Simulation summary

1. CrOCl (No. 59): r2SCAN+U+rVV10 crystal density 3.62 g/cm³, decomposition energy ΔE_d (compound minus competing phases) 24 meV per atom [experimental value: density 3.5 g/cm³]